Calculated properties

amorphous indium gallium zinc oxide with an atomic ratio of In:Ga:Zn = 1:4:1, O atom (neighbours Ga at 1.86 Å (which has 5 O), Ga at 1.86 Å (3 O); 3.15 Å from the defect) at an O vacancy (charge 0; the missing O was bonded to 3 Ga; nearest metals Ga at 1.5 Å, Ga at 1.7 Å, Ga at 2.5 Å, Ga at 3.3 Å and Ga at 3.5 Å), broadened by 1 eV, energy scale aligned to the experimental peak of ZnO | r²SCAN with half a core hole (remark: not checked against measurements; a learned potential made the glass) | oxygen K-edge photoabsorption cross section at peak 1 of 4 1.21 Mb | maximum cross-section σ_max of O K-edge absorption peak 2 of 4 0.98 Mb | peak absorption cross section σ_peak at the oxygen K edge (3rd peak out of 4) 0.53 Mb | O K-edge absorption cross section at the 4th of 4 peaks 0.48 Mb
amorphous ternary oxide containing indium and gallium in a mole ratio of 1 to 2, O atom (neighbours Ga at 1.83 Å (which has 4 O), Ga at 1.86 Å (4 O), In at 2.17 Å (5 O); 2.64 Å from the defect) at an O vacancy (charge 0; the missing O was bonded to 2 In and 2 Ga; nearest metals Ga at 1.5 Å, In at 1.8 Å, In at 2.2 Å, Ga at 2.5 Å and Ga at 3.7 Å), broadened by 1 eV, energy scale aligned to the experimental peak of ZnO | r²SCAN with half a core hole (remark: not checked against measurements; a learned potential made the glass) | oxygen K-edge photoabsorption cross section at peak 1 of 4 0.76 Mb | maximum cross-section σ_max of O K-edge absorption peak 2 of 4 1.40 Mb | peak absorption cross section σ_peak at the oxygen K edge (3rd peak out of 4) 0.97 Mb | O K-edge absorption cross section at the 4th of 4 peaks 0.82 Mb
amorphous ternary oxide containing gallium and zinc in a mole ratio of 2 to 1, O atom (neighbours Zn at 1.81 Å (which has 4 O), Zn at 1.84 Å (4 O), Zn at 1.91 Å (5 O)), defect-free, melt-quenched sample 2, broadened by 1 eV, energy scale aligned to the experimental peak of ZnO | r²SCAN with half a core hole (remark: not checked against measurements; a learned potential made the glass) | oxygen K-edge photoabsorption cross section at peak 1 of 4 0.83 Mb | maximum cross-section σ_max of O K-edge absorption peak 2 of 4 0.82 Mb | peak absorption cross section σ_peak at the oxygen K edge (3rd peak out of 4) 0.77 Mb | O K-edge absorption cross section at the 4th of 4 peaks 0.69 Mb
amorphous indium gallium zinc oxide with an atomic ratio of In:Ga:Zn = 2:1:3, O atom (neighbours Zn at 1.83 Å (which has 4 O), Zn at 1.87 Å (4 O), In at 2.08 Å (5 O)), defect-free, melt-quenched sample 7, broadened by 1 eV, energy scale aligned to the experimental peak of ZnO | LAK with a full core hole on r²SCAN geometries (remark: not checked against measurements; a learned potential made the glass) | oxygen K-edge photoabsorption cross section at peak 1 of 4 0.84 Mb | maximum cross-section σ_max of O K-edge absorption peak 2 of 4 0.81 Mb | peak absorption cross section σ_peak at the oxygen K edge (3rd peak out of 4) 0.59 Mb | O K-edge absorption cross section at the 4th of 4 peaks 0.45 Mb
amorphous ternary oxide containing indium and gallium in a mole ratio of 2 to 1, O atom (neighbours Ga at 2.07 Å (which has 5 O), In at 2.15 Å (6 O), In at 2.23 Å (5 O), In at 2.30 Å (6 O)), defect-free, melt-quenched sample 5, broadened by 1 eV, energy scale aligned to the experimental peak of ZnO | r²SCAN with a full core hole (remark: not checked against measurements; a learned potential made the glass) | oxygen K-edge photoabsorption cross section at peak 1 of 2 1.38 Mb | maximum cross-section σ_max of O K-edge absorption peak 2 of 2 0.60 Mb
amorphous ternary oxide containing gallium and zinc in a mole ratio of 1 to 5, O atom (neighbours Ga at 1.80 Å (which has 4 O), Zn at 1.89 Å (4 O), Zn at 1.98 Å (4 O)), defect-free, melt-quenched sample 3, broadened by 1 eV, energy scale aligned to the experimental peak of ZnO | LAK with a full core hole on r²SCAN geometries (remark: not checked against measurements; a learned potential made the glass) | oxygen K-edge photoabsorption cross section at peak 1 of 2 1.15 Mb | maximum cross-section σ_max of O K-edge absorption peak 2 of 2 0.42 Mb
amorphous indium gallium zinc oxide with an atomic ratio of In:Ga:Zn = 5:1:3, O atom (neighbours Zn at 2.03 Å (which has 5 O), Zn at 2.06 Å (5 O), In at 2.08 Å (5 O), In at 2.32 Å (5 O)), defect-free, melt-quenched sample 6, broadened by 1 eV, energy scale aligned to the experimental peak of ZnO | r²SCAN with a full core hole (remark: not checked against measurements; a learned potential made the glass) | oxygen K-edge photoabsorption cross section at peak 1 of 5 0.95 Mb | maximum cross-section σ_max of O K-edge absorption peak 2 of 5 0.71 Mb | peak absorption cross section σ_peak at the oxygen K edge (3rd peak out of 5) 0.68 Mb | O K-edge absorption cross section at the 4th of 5 peaks 0.44 Mb | O K-edge absorption cross section at the 5th of 5 peaks 0.45 Mb
amorphous Ga-Zn oxide (Ga:Zn = 1:1), O atom (neighbours Ga at 1.84 Å (which has 4 O), Ga at 1.86 Å (4 O), Zn at 1.95 Å (4 O)), defect-free, quenched sample 8, rearranged to a lower form, 1 eV broadening, energy scale calibrated to ZnO's measured peak | r²SCAN with half a core hole (remark: not checked against measurements; a learned potential made the glass) | oxygen K-edge photoabsorption cross section at peak 1 of 3 0.91 Mb | maximum cross-section σ_max of O K-edge absorption peak 2 of 3 1.57 Mb | peak absorption cross section σ_peak at the oxygen K edge (3rd peak out of 3) 0.43 Mb
amorphous In-Zn oxide (In:Zn = 2:1), O atom (neighbours Zn at 1.88 Å (which has 5 O), Zn at 1.90 Å (4 O), In at 2.05 Å (5 O)), defect-free, quenched sample 8, 1 eV broadening, energy scale calibrated to ZnO's measured peak | r²SCAN with a full core hole (remark: not checked against measurements; a learned potential made the glass) | oxygen K-edge photoabsorption cross section at peak 1 of 5 0.65 Mb | maximum cross-section σ_max of O K-edge absorption peak 2 of 5 0.91 Mb | peak absorption cross section σ_peak at the oxygen K edge (3rd peak out of 5) 0.64 Mb | O K-edge absorption cross section at the 4th of 5 peaks 0.38 Mb | O K-edge absorption cross section at the 5th of 5 peaks 0.38 Mb
amorphous indium gallium zinc oxide with an atomic ratio of In:Ga:Zn = 2:3:1, O atom (neighbours Ga at 1.80 Å (which has 4 O), In at 2.14 Å (6 O), In at 2.14 Å (6 O)), defect-free, melt-quenched sample 6, broadened by 1 eV, energy scale aligned to the experimental peak of ZnO | r²SCAN with a full core hole (remark: not checked against measurements; a learned potential made the glass) | oxygen K-edge photoabsorption cross section at peak 1 of 2 1.16 Mb | maximum cross-section σ_max of O K-edge absorption peak 2 of 2 0.86 Mb
amorphous indium gallium zinc oxide with an atomic ratio of In:Ga:Zn = 10:1:1, O atom (neighbours In at 2.11 Å (which has 4 O), In at 2.16 Å (5 O), In at 2.30 Å (5 O), In at 2.42 Å (6 O)), defect-free, melt-quenched sample 6, broadened by 1 eV, energy scale aligned to the experimental peak of ZnO | LAK with a full core hole on r²SCAN geometries (remark: not checked against measurements; a learned potential made the glass) | oxygen K-edge photoabsorption cross section at peak 1 of 3 1.00 Mb | maximum cross-section σ_max of O K-edge absorption peak 2 of 3 0.50 Mb | peak absorption cross section σ_peak at the oxygen K edge (3rd peak out of 3) 0.76 Mb
amorphous InGaZnO4 (cooled at 270 K/ps), O atom (neighbours Zn at 2.07 Å (which has 4 O), In at 2.12 Å (6 O), In at 2.15 Å (6 O), In at 2.17 Å (5 O)), defect-free, quenched sample 5, 1 eV broadening, energy scale calibrated to ZnO's measured peak | LAK with a full core hole on r²SCAN geometries (remark: not checked against measurements; a learned potential made the glass) | oxygen K-edge photoabsorption cross section at peak 1 of 3 1.01 Mb | maximum cross-section σ_max of O K-edge absorption peak 2 of 3 0.62 Mb | peak absorption cross section σ_peak at the oxygen K edge (3rd peak out of 3) 0.74 Mb
amorphous ternary oxide containing indium and gallium in a mole ratio of 3 to 1, O atom (neighbours In at 2.14 Å (which has 5 O), In at 2.19 Å (6 O), In at 2.28 Å (6 O)), defect-free, melt-quenched sample 6, broadened by 1 eV, energy scale aligned to the experimental peak of ZnO | r²SCAN with half a core hole (remark: not checked against measurements; a learned potential made the glass) | oxygen K-edge photoabsorption cross section at peak 1 of 2 1.21 Mb | maximum cross-section σ_max of O K-edge absorption peak 2 of 2 1.36 Mb
amorphous In-Ga-Zn oxide (In:Ga:Zn = 1:3:2), O atom (neighbours Ga at 1.80 Å (which has 5 O), Zn at 2.00 Å (5 O), In at 2.12 Å (5 O); 3.04 Å from the defect) at an O vacancy (charge +2; the missing O was bonded to 2 Ga and 1 Zn; nearest metals Ga at 1.9 Å, Zn at 2.1 Å, Ga at 2.6 Å, Ga at 3.2 Å and Zn at 3.3 Å), 1 eV broadening, energy scale calibrated to ZnO's measured peak | r²SCAN with half a core hole (remark: not checked against measurements; a learned potential made the glass) | oxygen K-edge photoabsorption cross section at peak 1 of 2 1.06 Mb | maximum cross-section σ_max of O K-edge absorption peak 2 of 2 1.02 Mb
amorphous In-Ga oxide (In:Ga = 1:5), O atom (neighbours Ga at 1.85 Å (which has 5 O), Ga at 1.88 Å (5 O), Ga at 1.94 Å (4 O); 2.62 Å from the defect) at an O vacancy (charge 0; the missing O was bonded to 3 Ga; nearest metals Ga at 1.5 Å, Ga at 1.6 Å, Ga at 2.1 Å, Ga at 3.3 Å and Ga at 3.4 Å), 1 eV broadening, energy scale calibrated to ZnO's measured peak | r²SCAN with a full core hole (remark: not checked against measurements; a learned potential made the glass) | oxygen K-edge photoabsorption cross section at peak 1 of 5 0.90 Mb | maximum cross-section σ_max of O K-edge absorption peak 2 of 5 1.09 Mb | peak absorption cross section σ_peak at the oxygen K edge (3rd peak out of 5) 0.64 Mb | O K-edge absorption cross section at the 4th of 5 peaks 0.58 Mb | O K-edge absorption cross section at the 5th of 5 peaks 0.61 Mb
amorphous indium gallium zinc oxide with an atomic ratio of In:Ga:Zn = 3:2:1, O atom (neighbours In at 2.16 Å (which has 5 O), In at 2.17 Å (6 O), In at 2.28 Å (4 O), In at 2.59 Å (5 O); 3.4 Å from the defect) at an O vacancy (charge 0; the missing O was bonded to 2 In and 2 Ga; nearest metals In at 2.1 Å, In at 2.1 Å, Ga at 2.1 Å, Ga at 2.4 Å and In at 3.5 Å), broadened by 1 eV, energy scale aligned to the experimental peak of ZnO | r²SCAN with half a core hole (remark: not checked against measurements; a learned potential made the glass) | oxygen K-edge photoabsorption cross section at peak 1 of 4 0.88 Mb | maximum cross-section σ_max of O K-edge absorption peak 2 of 4 0.68 Mb | peak absorption cross section σ_peak at the oxygen K edge (3rd peak out of 4) 1.17 Mb | O K-edge absorption cross section at the 4th of 4 peaks 0.41 Mb
amorphous ternary oxide containing gallium and zinc in a mole ratio of 5 to 1, O atom (neighbours Ga at 1.85 Å (which has 4 O), Ga at 1.88 Å (4 O), Ga at 1.93 Å (4 O); 2.43 Å from the defect) at an O vacancy (charge +2; the missing O was bonded to 3 Ga; nearest metals Ga at 2.0 Å, Ga at 2.1 Å, Ga at 2.7 Å, Ga at 2.7 Å and Zn at 3.2 Å), broadened by 1 eV, energy scale aligned to the experimental peak of ZnO | LAK with a full core hole on r²SCAN geometries (remark: not checked against measurements; a learned potential made the glass) | oxygen K-edge photoabsorption cross section at peak 1 of 2 1.27 Mb | maximum cross-section σ_max of O K-edge absorption peak 2 of 2 0.95 Mb
amorphous In-Ga-Zn oxide (In:Ga:Zn = 2:1:1), O atom (neighbours In at 2.08 Å (which has 5 O), In at 2.10 Å (4 O), In at 2.27 Å (4 O), In at 2.30 Å (5 O); 2.69 Å from the defect) at an O vacancy (charge 0; the missing O was bonded to 3 In and 1 Zn; nearest metals Zn at 1.5 Å, In at 2.1 Å, In at 2.1 Å, In at 2.6 Å and In at 3.5 Å), 1 eV broadening, energy scale calibrated to ZnO's measured peak | r²SCAN with a full core hole (remark: not checked against measurements; a learned potential made the glass; it may ionize in a larger cell) | oxygen K-edge photoabsorption cross section at peak 1 of 4 0.99 Mb | maximum cross-section σ_max of O K-edge absorption peak 2 of 4 0.71 Mb | peak absorption cross section σ_peak at the oxygen K edge (3rd peak out of 4) 0.37 Mb | O K-edge absorption cross section at the 4th of 4 peaks 0.40 Mb
amorphous In-Ga-Zn oxide (In:Ga:Zn = 1:1:2), O atom (neighbours Zn at 1.95 Å (which has 4 O), Ga at 1.98 Å (5 O), Zn at 2.08 Å (4 O), In at 2.48 Å (6 O)), defect-free, quenched sample 6, 1 eV broadening, energy scale calibrated to ZnO's measured peak | LAK with a full core hole on r²SCAN geometries (remark: not checked against measurements; a learned potential made the glass) | oxygen K-edge photoabsorption cross section at peak 1 of 2 1.19 Mb | maximum cross-section σ_max of O K-edge absorption peak 2 of 2 0.40 Mb
amorphous indium gallium zinc oxide with an atomic ratio of In:Ga:Zn = 3:1:1, O atom (of a hydroxyl; neighbours In at 2.20 Å (which has 5 O), In at 2.22 Å (5 O), In at 2.40 Å (6 O); H at 1.003 Å; 1.0 Å from the defect) at interstitial H (charge +1; as a hydroxyl; nearest metals In at 2.6 Å, Ga at 2.7 Å, In at 2.7 Å, In at 2.8 Å and In at 2.8 Å), broadened by 1 eV, energy scale aligned to the experimental peak of ZnO | LAK with a full core hole on r²SCAN geometries (remark: not checked against measurements; a learned potential made the glass) | oxygen K-edge photoabsorption cross section at peak 1 of 4 0.66 Mb | maximum cross-section σ_max of O K-edge absorption peak 2 of 4 0.58 Mb | peak absorption cross section σ_peak at the oxygen K edge (3rd peak out of 4) 1.33 Mb | O K-edge absorption cross section at the 4th of 4 peaks 0.38 Mb